DFT results

| crystal | symmetry | theory | result |
|---|---|---|---|
| Mg4Pd2In3 | C2/m | DFT-r2SCAN | elastic constant (C44) 46.0 GPa; elastic constant (C55) 18.8 GPa; elastic constant (C66) 38.3 GPa; elastic constant (C15) -10.1 GPa; elastic constant (C25) -0.9 GPa; elastic constant (C35) -12.5 GPa |
| C20H18FeO | P2_1, no. 4 | r2SCAN+rVV10 | volume 9 Å³ per atom |
| Ca5Al2Sn5 | C2/m, no. 12 | DFT-r2SCAN | plasma frequency 2.09 eV; rms Fermi velocity 5.09 ×10⁵ m/s; resistivity times mean free path 62.6 ×10⁻¹⁶ Ω m²; lowest plasma frequency 1.41 eV; highest plasma frequency 2.59 eV; resistivity times mean free path along best axis 43.8 ×10⁻¹⁶ Ω m² |
| Sc4PtGeO | Cmcm, no. 63 | DFT-r2SCAN | plasma frequency 1.31 eV; rms Fermi velocity 2.07 ×10⁵ m/s; resistivity times mean free path 67.9 ×10⁻¹⁶ Ω m²; lowest plasma frequency 0.76 eV; highest plasma frequency 1.54 eV; resistivity times mean free path along best axis 51.1 ×10⁻¹⁶ Ω m² |